trigonal TaWS2Se2 in P-3m1 by HLE17 => density of states within about 0.4 eV of the Fermi energy 0.375 states/eV per atom
CsKPb2As2 in P3m1 by PET-OMat-S+D3(BJ) (machine-learned potential) => K_0 23 GPa
AgInGa5 in P4/mmm, +2.4% biaxial strain in the (110) plane, other dimensions held by DFT-PBEsol => density of states within about 0.2 eV of the Fermi energy 0.378 states/eV per atom, half-trace of the in-plane stress tensor (compression negative) 2.117 GPa
orthorhombic In2AsPS6 in Pmmn by DFT-r2SCAN => formation energy per atom -0.2 eV atom⁻¹